Computed values

formula	system	theory	remark	mean bond distance from O to its 2 nearest-neighbor cations at the surface the polarization points away from [Å]	mean QTAIM charge of O coordinated by 2 cations at the negative-polarization surface [e]	mean bond distance from O to its 3 nearest-neighbor cations at the surface the polarization points away from [Å]	mean QTAIM charge of O coordinated by 3 cations at the negative-polarization surface [e]	mean length of the bonds from OH to its 2 coordinating metal ions at the negative polar termination [Å]	mean q_Bader of OH bound to 2 cations (P− surface) [e]
substrate-free Hf0.5Zr0.5O2 film with a thickness of 8 cation layers, cut parallel to the (101) plane of the polar Pca21 crystal	polar axis c, Hf and Zr in alternate planes, at +1.5% biaxial strain, with 1 × (OH⁻ added on the positive face and H⁺ added on the negative face) per 38 Å² cell	r2SCAN+rVV10	not checked against measurements	1.98	-1.25	2.16	-1.32	2.24	-0.71